Q: What does DFT-r2SCAN give for intermetallic Hf2NbRh6Zn3 (space group Immm)?
A: The polycrystalline transverse sound velocity is 2.181 km/s and the Debye temperature from elastic constants is 297.6 K.